## O6PdTa2 (#65)
r2SCAN meta-GGA results
density: 8.710 g/cm³
mean distance to the nearest neighbour: 1.969 Å
lattice constant a: 6.727 Å
lattice constant b: 6.835 Å
lattice constant c: 9.359 Å

## InGaSSe, sheet
GLLB-SC results
calculated band gap: 3.0 eV